We ran r2SCAN on r2SCAN+rVV10 geometries on a surface Hf atom (bonded to 6 O, and to O of the adsorbate; 1.8 Å below the adsorbate-free surface's top heavy atom; one of 2 alike) beside reacted hexafluoroacetylacetone (enol) (split into C5HF6O2 (on Hf) and H (on O)) on hydroxylated m-HfO₂(1̄11) with terminal and bridging OH coverages of 2.3 and 2.3 nm⁻² (θ = 0.76 nm⁻²) (remark: other products may be lower) and found that its Bader charge of Hf (ground state) is 2.69 e, its Bader charge of Hf (with the core hole, counting its charge) is 2.84 e and its range of the initial-state Hf 4f7/2 shifts over the like atoms (highest less lowest) is 0.06 eV.